Calculations on an O atom (neighbours Ga at 1.89 Å (which has 3 O), Ga at 1.91 Å (4 O), In at 2.18 Å (6 O), Zn at 2.45 Å (5 O); 3.21 Å from the defect) at an O vacancy holding one H (charge 0; as H on metal; the missing O was bonded to 3 Ga; nearest metals Ga at 1.9 Å, Ga at 1.9 Å, Ga at 2.0 Å, Ga at 3.3 Å and Ga at 3.3 Å) in amorphous In-Ga-Zn oxide (In:Ga:Zn = 1:3:2) with r2SCAN (remark: a learned potential made the glass; it may ionize in a larger cell; this form is never the stable one in HSE06) yield a net s spin on the atom (in its PAW sphere) of 0.010 electrons and a net p spin on the atom (in its PAW sphere) of 0.052 electrons. Calculations on Al on Si's site next to interstitial Fe in diamond cubic Si [Fd-3m] (charge +1, spin 2, about Cs symmetry, nucleus: Si with 4 Si at 2.36 to 2.41 Å and 1 Fe at 2.73 Å, 2.73 Å from the atom with the most spin) with PBEsol on HSE06 geometries yield a net spin on the atom (in its Voronoi cell) of 0.034 electrons. Calculations on a pair of neutral C and Bi atoms in vacuum (lowest electronic state found, unrestricted calculation) with scalar-relativistic r²SCAN yield a net number of unpaired spins (0.2 Å apart) of 1, a net number of unpaired spins (0.25 Å apart) of 1, a net number of unpaired spins (0.3 Å apart) of 1, a net number of unpaired spins (0.35 Å apart) of 1, a net number of unpaired spins (0.4 Å apart) of 1 and a net number of unpaired spins (0.45 Å apart) of 1. With LC-ωPBE-D3(BJ)/SMD//B3LYP-D4, we obtain for the aqueous cleavage of the Si-O bond of Si(OH)2-O in the ring Si(OH)2O(Si(OH)2O) (a cluster model of strained SiO2) by F⁻ (3 additional explicit water molecules, 1 M etchant, associative mechanism) (remark: this method missed its lab check) a Gibbs energy of the reactant complex relative to the separated reactants (25 °C) of 2.5 kJ/mol, a Gibbs energy of the first transition state relative to the separated reactants (Si-F forms, 25 °C) of 27.4 kJ/mol, a Gibbs energy of the intermediate relative to the separated reactants (adduct, 25 °C) of -31.9 kJ/mol, a Gibbs energy of the second transition state relative to the separated reactants (Si-O breaks, 25 °C) of -22.8 kJ/mol and a Gibbs energy of the product complex relative to the separated reactants (25 °C) of -61.6 kJ/mol. With rev-vdW-DF2, we obtain for the reaction CCHCHCHCHCC* + O* → CCHCHCCHCC* + OH* on Mo(110) a C-H distance in the transition state (breaking bond) of 1.59 Å, a H-O distance in the transition state (forming bond) of 1.22 Å, a magnitude of the transition state's imaginary frequency (rigid slab) of 1426 cm-1, a net Bader charge on the adsorbate in the transition state of -3.48 e and a zero-point correction to the forward barrier of -0.17 eV. Calculations on the gas-phase oxidative addition CuCl + HCl → CuHCl2 with transition-state theory with Eckart tunneling on PW6B95-D3(BJ)//ωB97X-D3(BJ) (remark: the same calculation in ωB97M-V missed its lab check on rates; needs a change of spin, so may be far slower; may be far slower at low pressure; a path in another spin may be far faster) yield a log10 of the rate constant in cm³ molecule⁻¹ s⁻¹ (100 °C, triplet path, high-pressure limit) of -44.0, a log10 of the rate constant in cm³ molecule⁻¹ s⁻¹ (200 °C, triplet path, high-pressure limit) of -37.0, a log10 of the rate constant in cm³ molecule⁻¹ s⁻¹ (300 °C, triplet path, high-pressure limit) of -32.5 and a log10 of the rate constant in cm³ molecule⁻¹ s⁻¹ (400 °C, triplet path, high-pressure limit) of -29.2. Calculations on the reaction SnCl2(C2H4)⁺(g) → SnCl2(g) + C2H4⁺(g) with ωB97M-V//ωB97X-D3(BJ) (remark: not checked against measurements) yield a dissociation energy at 0 K of 1.62 eV. Calculations on Pca2₁ ZrO2 with 6.25% Ge on the cation sites (film orientation (111), biaxial strain -1%, one Zr30Ge2O64 SQS, switching path: uniform, via Pbcm, oxygen through the cation planes) with r²SCAN+rVV10 yield a mean travel of the anions relative to the cations of 0.780 Å and an effective charge of an anion over its travel of -2.03 e. With ωB97X-D3(BJ), we obtain for gaseous SiClBr3⁺ (doublet, cation of: tribromochlorosilane) a Hirshfeld charge on the Si atom of 0.35 e, a Hirshfeld charge on the Cl atom of 0.04 e, a least positive Hirshfeld charge on one Br atom of 0.10 e, a most positive Hirshfeld charge on one Br atom of 0.25 e, a Hirshfeld spin population on the Si atom of 0.01 and a Hirshfeld spin population on the Cl atom of 0.00. Calculations on single Cu adatom on a free-standing pristine 1H-WS2 monolayer (relaxed adsorbed position, 81 atoms per periodic cell of the sheet) with HSE06+rVV10 on r²SCAN+rVV10 geometries yield a highest filled level relative to the vacuum (on the atom's side) of -4.20 eV and a lowest empty level relative to the vacuum (on the atom's side) of -3.78 eV. Calculations on a missing O atom (VO) in InGaZnO4 [No. 10] (cation-ordered structure, lowest-energy configuration for each charge state) with HSE06 (remark: not checked against measurements) yield a lowest principal value of the elastic dipole (positive if it expands the crystal) (charge 0) of -7.8 eV, a middle principal value of the elastic dipole (positive if it expands the crystal) (charge 0) of -7.7 eV and a highest principal value of the elastic dipole (positive if it expands the crystal) (charge 0) of -1.8 eV. With r2SCAN, we obtain for t-phase ZrO2 (P42/nmc) with 3.12% Sr (cation-site basis) and 1.56% compensating O vacancies (O-site basis) (polar-phase (111) in-plane lattice, ε∥ = -1%, this phase in its lowest-energy epitaxial orientation, single quasirandom Zr31SrO63 supercell) (remark: the same calculation in r2SCAN+rVV10 missed its lab check; the tetragonal cell is distorted, and is tetragonal only on average; functionals disagree widely) a mean static permittivity (at fixed strain) of 43.2, a static permittivity normal to the film (at fixed strain, with its fourfold axis at about 55° to the film's normal) of 42.2, a lowest principal static permittivity (at fixed strain) of 20.9, a middle principal static permittivity (at fixed strain) of 51.5 and a highest principal static permittivity (at fixed strain) of 57.2. Calculations on the reaction Ru(EtCp)(dmpd)* → Ru(cyclo[C(CHCH3)CHCHCHCH])(dmpd)* + H* on Ru(0001) precovered with 3.8 NH per nm² (1.59 nm² cell, dmpd: 2,4-dimethylpentadienyl) with harmonic transition-state theory on RPBE//rev-vdW-DF2 (remark: may be too fast, as any rise to the separated fragments isn't counted; the reactant is unbound in this method, so this means little) yield a log10 of the forward rate constant in s⁻¹ (200 °C) of 4.7, a log10 of the forward rate constant in s⁻¹ (300 °C) of 6.2 and a log10 of the forward rate constant in s⁻¹ (400 °C) of 7.2. With CCSD(T)//ωB97X-D3(BJ), we obtain for the gas-phase ion-pair formation e⁻ + MnMe(CO) → MnMe⁻ + CO⁺ + e⁻ (remark: not checked against measurements; spin-contaminated; a structure keeps a stray imaginary mode) a thermochemical threshold energy at 0 K of 13.64 eV. Calculations on the reaction H2O(g) → O(surface) + H2(g) on O-covered Ge(100) at 6.3 O atoms/nm², starting from the clean p(2×2) buckled-dimer surface (1.28 nm² slab cell) with r²SCAN+rVV10 (remark: this method missed its lab check on metals; a rebuilt layer, which a real surface needn't reach) yield a mean reaction energy (from zero up to this coverage) of -0.28 eV. With rev-vdW-DF2, we obtain for an ordered monolayer of the sulfonic acid C10H5F17O3S (R-SO3H → RSO3* + H*, R = 1H,1H,2H,2H-perfluorodecyl, H* on a surface anion) on bare α-Al2O3(0001) (2.56 molecules per nm², 1 per cell) (remark: this kind of calculation missed its lab check) a monolayer thickness (from the uncoated surface's top atom to the molecules', not counting H) of 11.5 Å. Calculations on a substrate-free ZrO2 film with a thickness of 16 cation layers, cut parallel to the (011) plane of the polar Pca21 crystal (polar axis ∥ c, adsorbate-free, P+ and P− faces refer to the as-cut slab) with one-shot HSE06 on r²SCAN+rVV10 orbitals and geometries (remark: not checked against measurements) yield an energy of the crystal that it was cut from relative to the bulk monoclinic (P21/c) phase of 62.4 meV per cation. Calculations on Mo_i in amorphous Ru50Zr50 (relaxed from the largest voids, site-averaged) with RPBE on r²SCAN geometries (remark: not checked against measurements; a learned potential made the glass) yield a solution energy (against bulk Mo) of 0.93 eV. Calculations on the reaction SiCl2OC(CH3)(CHC(CH3)(O))* → SiClOC(CH3)(CHC(CH3)(O))* + Cl* on Co/Si-terminated CoSi(100) with harmonic transition-state theory on r²SCAN+rVV10//rev-vdW-DF2 (remark: the same calculation in rev-vdW-DF2 missed its lab check on barriers; the slab's lower magnetic state isn't used) yield a log10 of the forward rate constant in s⁻¹ (200 °C) of 8.8, a log10 of the forward rate constant in s⁻¹ (300 °C) of 9.5, a log10 of the forward rate constant in s⁻¹ (400 °C) of 10.0 and a log10 of the backward rate constant in s⁻¹ (300 °C, per site at unit coverages) of 11.1. Calculations on coordination of the C3H3N2⁻ anion to [Au(H2O)2]⁺ in water to yield neutral [Au(C3H4N2)(OH)] and release one H2O (ligand, in any protonation state: imidazole) with r²SCAN-D4/SMD//B3LYP-D4 with no outer waters (remark: the same calculation in ωB97M-V/SMD missed its lab check; the method's mean absolute error on like measurements is 8.8 log units) yield a log10 of the binding constant at 25 °C of 30.9. With ωB97M-V/SMD//B3LYP-D4, we obtain for the first activated complex formed when an aqueous HF2⁻ ion breaks the silicon–nitrogen bond of the SiBN model compound Si(NH2)3-NHBH2 (3 further explicit waters, etchant at 1 mol/L, associative path; at this point: Si-F forms) a Si-N Wiberg bond order (bond to the leaving group) of 0.69, an intrinsic atomic orbital charge on the central Si of 1.76 e, an intrinsic atomic orbital charge on the leaving N of -0.94 e and a Si-F Wiberg bond order (forming bond) of 0.13. Calculations on amorphous indium gallium zinc oxide (In:Ga:Zn = 3:1:1 in atomic ratio) with interstitial hydrogen (mean over sites, EF = E_CBM, vs. ½H2) with r2SCAN (remark: a learned potential made the glass; not checked against measurements) yield a formation energy (charge +1) of -1.10 eV and a formation energy (charge -1, counting only the hydride at -1) of 1.49 eV. Calculations on an ordered monolayer of the carboxylic acid C3H6O2 (R-COOH → RCOO* + H*, R = ethyl, H* on a surface anion) on clean (-111) surface of monoclinic HfO2 with r²SCAN+rVV10 on rev-vdW-DF2 geometries (remark: not checked against measurements; a small difference, which magnifies errors) yield a reaction energy per added molecule (on going from 2.29 to 4.58 per nm², negative if favourable) of -1.8 eV. Calculations on a Ge dangling bond (backed by two Si and one Ge) near the interface of SiO2 on relaxed Si0.25Ge0.75(001) (0.9 Å into the Si0.25Ge0.75 from interface 1) with TASK (remark: one site in one model; one charge is only metastable; the same calculation in HSE06 failed its lab check on Si and SiC) yield a transition level above valence band of Si0.25Ge0.75 (+1/0) of -0.68 eV.